1. NbPtGe (niobium platinum germanide) in P2_1/m: DFT (PBEsol) θ_D from the mean sound velocity 326.2 K
2. W3SiGe5 in C2: r2SCAN meta-GGA θ_D from the mean sound velocity 422.6 K
3. intermetallic Ta3NbRu2 in Amm2: r2SCAN meta-GGA θ_D from the mean sound velocity 304.9 K
4. intermetallic BaSrZn6In in P3m1: SevenNet-l3i5 (machine-learned potential) θ_D from the mean sound velocity 144.2 K
5. intermetallic Cu2Pd8Pt in C2/m: EAM (force field) θ_D from the mean sound velocity 286.7 K
6. BaAlGaSe4 in Ama2: r2SCAN meta-GGA θ_D from the mean sound velocity 212.2 K
7. Pt3PdCo2Si6 (platinum palladium cobalt silicide) in Pmm2: r2SCAN meta-GGA θ_D from the mean sound velocity 400.7 K
8. Sr2In3GaO8 (strontium indium gallium oxide) in R-3m: HSE06 hybrid DFT θ_D from the mean sound velocity 336.9 K
9. intermetallic ScCo2Ga3 in Cmcm: DFT (PBEsol) θ_D from the mean sound velocity 380.7 K
10. Rb2KOCl in Cmcm: DFT (PBEsol) θ_D from the mean sound velocity 186.9 K
11. intermetallic Ru4CoAu4 in I4/mmm: MACE-MPA-0 (machine-learned potential) θ_D from the mean sound velocity 280.6 K
12. Ba2InPbP in P21/m: DFT (PBEsol) θ_D from the mean sound velocity 147.2 K
13. Ag2Al2SO3 in C2: MACE-MPA-0 (machine-learned potential) θ_D from the mean sound velocity 308.9 K
14. Sn2Si5 (tin silicide) in C2/m: PET-MAD-S 1.6 (machine-learned potential) θ_D from the mean sound velocity 380.9 K
15. La3Pt3P2 (lanthanum platinum phosphide) in Cmcm: DFT (PBEsol) θ_D from the mean sound velocity 224.5 K
16. Nb2V2B3 (niobium vanadium boride) in C2/m: r2SCAN meta-GGA θ_D from the mean sound velocity 647.9 K